Computed values

o-P2O5 by HSE06 → calculated E_gap 7.7 eV; vs observed: P2O5 (amorphous): optical gap = 8.6 eV (UV absorption edge)
Cr1 Hg2 O4 (P2/c) by r2SCAN+rVV10 → formation energy from the elements -1.2 eV per atom
Li3GaAl2O6 (Pna21) by r2SCAN → volume 10 Å3/atom
O6 Pb2 Ti1 Zr1 (P4mm) by HSE06 → calculated E_gap 3.5 eV
Cu3 I2 Lu1 Se2 (R3m) by HSE06 → magnetic moment 0.0 μ_B/atom
Hf2 Se6 Tl1 (Immm) by r2SCAN+rVV10 → width of the photon-energy range with indefinite permittivity 1.71 eV, CIELAB chroma C*ab 12, CIE 1976 lightness (L*) 68, a* (redness/greenness) 1, b* 12, lowest principal plasma energy 0.24 eV
PbCl2-type SnCl2 by optB86b-vdW → density 4.06 g/cc, decomposition energy (negative if stable) -295 meV atom⁻¹; vs observed: density = 3.95 g/cm³ (given as specific gravity)
TiBeSi (P63/mmc) by PBEsol → ratio of the largest to the smallest principal resistivity 1.54, phonon contribution to the resistivity at T = 300 K along the best-conducting axis 9.82 μΩ cm, line resistivity at 8 nm linewidth and 300 K (square cross-section) 26.3 μΩ cm, Drude relaxation time at 300 K 32.3 fs, unscreened plasma energy ħω_p calculated with the PBEsol functional 3.44 eV, phonon-limited electrical resistivity at 77 K from the Ziman formula 1.02 μΩ cm
tetragonal SrNbO3 by r2SCAN → magnetic moment 0.0 μ_B/atom
Cu2 Li2 S4 Ti1 (I-42m) by HSE06 → volume 19 Å3/atom
Ba1 I1 Pb1 (P4/nmm) by r2SCAN+rVV10 → formation energy from the elements -1.3 eV per atom
Br1 F2 Rb1 (R-3m) by r2SCAN+rVV10 → density 4.22 g/cc, atomisation energy per atom 2.92 eV per atom